Computed values

monoclinic HfO₂ (1̄11) surface after fluorination (18.3 × 10¹⁴ F atoms/cm²), surface Hf atom (bonded to 4 O and 4 F; 2.4 Å below the adsorbate-free surface's top heavy atom) beside reacted AlHMe2 (split into CH3Al (on F) and CH4 (with no bond to the surface)), coverage 0.76 × 10¹⁴ cm⁻² | PBEsol ΔSCF on r²SCAN+rVV10 geometries (remark: its lab check passed, but had no case like this; the surface is metastable, as it has a lower form; its calibration, in a metal, may not carry over; other products may be lower; less sure, as electrons probably drifted into a level that the hole pulls down; less sure for a transition metal in a compound) | core-level Hf 4f7/2 binding energy (from the vacuum level of the adsorbate-free surface, calibrated to one measured line): 22.67 eV